{"compound": "dimanganese boride (Mn₂B)", "space_group": "I4/mcm", "system": "Co dopant on a Mn site, sublattice concentration 1/16", "method": "HISS", "electronic DOS in a window of about ±0.4 eV centered on the Fermi energy [states/eV per atom]": 0.284, "spin polarisation near the Fermi level [%]": 8.06, "maximum atom-resolved spin moment [μB]": 3.170}